Calculated properties

clean RuAl(110), W atom (bonded to 6 F, and to Ru of the surface) of intact adsorbed WF6, surface coverage 1.00 nm⁻²; PBEsol ΔSCF on r2SCAN+rVV10 geometries (remark: not checked against measurements; partly dissociated, with a bond stretched by over 18%; at best metastable, as a reacted form is lower; less sure for a transition metal in a compound); W 4f7/2 chemical shift from tungsten bonded to 6 F in the free WF6 molecule, vacuum-referenced by adding the adsorbate-free surface's work function: -6.53 eV